{"compound": "SnGe2SiO8", "space_group": "Pm", "method": "PBEsol", "calculated density [g cm⁻³]": 5.983, "mean distance to the closest neighbouring atom [Å]": 1.870, "a-axis lattice constant [Å]": 4.447, "cell parameter along the b axis [Å]": 2.925, "lattice constant c [Å]": 8.963, "β angle of the conventional unit cell [degrees]": 90.62}
{"compound": "ordered Sn0.5Si0.5O2 (010)", "space_group": "P2_1/c, monoclinic", "system": "4.6 Å thick", "method": "PET-OMat-S+D3(BJ) (machine-learned potential)", "surface energy σ [J/m2]": 1.21}
{"compound": "ScGe2SbTe5", "space_group": "P3m1, trigonal", "system": "neutral Sb monovacancy, 36 atoms per supercell", "method": "rVV10", "average outward displacement of the defect's nearest neighbors [Å]": -0.095, "maximum change in position of a host atom [Å]": 0.205}
{"compound": "In3Ga2AlP6", "space_group": "P3m1, trigonal", "method": "PBEsol+D3(BJ)", "theoretical largest energy gap near the Fermi level [eV]": 0.730, "theoretical occupied-unoccupied gap [eV]": 0.730}
{"compound": "beta-FeB (001)", "space_group": "Pnma, orthorhombic", "system": "8.0 Å thick", "method": "PBEsol", "vacuum work function [eV]": 4.68, "measured": "FeB (Pnma): work function = 3.6 eV"}
{"compound": "LaTh3Zn2 (110)", "space_group": "Fmm2, orthorhombic", "system": "4.8 Å thick", "method": "PBEsol", "vacuum work function [eV]": 3.26}
{"compound": "Bi5SbSeTe8", "space_group": "Cm, monoclinic", "method": "PBE+D3(BJ)", "a-axis lattice constant [Å]": 22.54, "cell parameter along the b axis [Å]": 4.337, "lattice constant c [Å]": 10.35, "calculated density [g cm⁻³]": 7.668, "mean distance to the closest neighbouring atom [Å]": 3.061, "β angle of the conventional unit cell [degrees]": 104.0}
{"compound": "HfZrTi2N4", "space_group": "I4/mmm, tetragonal", "method": "PBEsol", "volume per atom [Å³/atom]": 10.6}
{"compound": "anatase (TiO2)", "system": "(110) surface plane, 4.0 Å thick", "method": "HSE06", "conduction band minimum below the vacuum level [eV]": 3.54, "measured": "TiO2 (anatase, I41/amd): electron affinity = 3.9 eV"}
{"compound": "Zr2Ti2CrN5 (010)", "space_group": "Immm, orthorhombic", "system": "4.4 Å thick", "method": "PBEsol", "surface energy σ [J/m2]": 1.41}
{"compound": "Si8C7Ge", "space_group": "Pm", "system": "Ga substituting for Si (site 1 of 8), 1 in 16", "method": "GFN1-xTB (tight binding)", "average DOS within approximately ±0.4 eV of the Fermi level [states/eV per atom]": 0.021}
{"compound": "PbSb2O6", "space_group": "P-31m", "method": "PBE", "modulus of rigidity (Hill average) [GPa]": 41.51, "polycrystalline Young's modulus (Hill) [GPa]": 108.0, "stiffness matrix element C11 [GPa]": 198.8, "stiffness matrix element C12 [GPa]": 97.82, "stiffness matrix element C13 [GPa]": 51.28, "stiffness matrix element C33 [GPa]": 93.94}
{"compound": "WMoSTe3", "space_group": "P3m1, trigonal", "system": "neutral Mo monovacancy, 24 atoms per supercell", "method": "rev-vdW-DF2", "average outward displacement of the defect's nearest neighbors [Å]": -0.093, "maximum change in position of a host atom [Å]": 0.104}
{"compound": "BiSbTe3", "space_group": "C2/m, monoclinic", "system": "P-on-Te substitution (next to 3 Sb), substituted fraction x = 1/18", "method": "LDA", "theoretical largest energy gap near the Fermi level [eV]": 0.203, "theoretical occupied-unoccupied gap [eV]": 0.000}
{"compound": "ZrSnTe4", "space_group": "P2/m", "method": "PET-OMat-S (machine-learned potential)", "remark": "doubtful: it includes the strain energy of another functional's geometry", "formation enthalpy [eV/atom]": -0.46}
{"compound": "TaNbC (11-20)", "space_group": "P3m1, trigonal", "system": "7.8 Å thick", "method": "PBEsol", "average DOS within approximately ±0.2 eV of the Fermi level [states/eV per atom]": 0.626}
{"compound": "ordered GaSe0.5S0.5", "space_group": "P3m1, trigonal", "system": "2D form, 4-layer stack", "method": "HSE06@PBE", "theoretical energy band gap [eV]": 1.96}
{"compound": "BiSbSe3", "space_group": "R3m, rhombohedral", "system": "2D form, 1 ML", "method": "rev-vdW-DF2", "cleavage energy Ecl [J/m2]": 0.37}
{"compound": "ordered CdAs0.5P1.5", "space_group": "C2, monoclinic", "method": "PET-OMat-S+D3(BJ) (machine-learned potential)", "compression modulus [GPa]": 45}
{"compound": "CdAs (001)", "space_group": "Pbca, orthorhombic", "system": "4.1 Å thick", "method": "PBE", "conduction band minimum below the vacuum level [eV]": 3.49}
{"compound": "gamma-GaSe", "system": "2D form, 2-layer stack", "method": "r2SCAN+D3(BJ)", "conduction band minimum below the vacuum level [eV]": 3.64, "measured": "GaSe (phase not stated): electron affinity = 3.35 eV"}
{"compound": "Ni2AsBi", "space_group": "P-6m2", "system": "(11-20) surface, 5.7 Å film", "method": "PBE", "average DOS within approximately ±0.2 eV of the Fermi level [states/eV per atom]": 0.762}
{"compound": "C", "space_group": "R-3m, rhombohedral", "system": "2D form, 2-layer stack", "method": "optB86b-vdW", "remark": "without LO-TO splitting", "highest phonon wavenumber at q = 0 (without LO–TO splitting) [1/cm]": 1564}
{"compound": "Sc4AlInN6", "space_group": "Cmmm, orthorhombic", "system": "neutral N monovacancy (site 1 of 4), 24 atoms per supercell", "method": "PBEsol", "remark": "doubtful", "total magnetic moment per cell [Bohr magnetons]": 0.001, "maximum local spin moment [Bohr magnetons]": 0.000}